Calculated properties

r2SCAN run on Mo3Nb4Ti [Pmmm, no. 47], (010) face finished: surface energy = 2.5 J/m²
PBEsol run on V8Sn [R-3], (22-43) surface finished: surface energy = 2.5 J/m²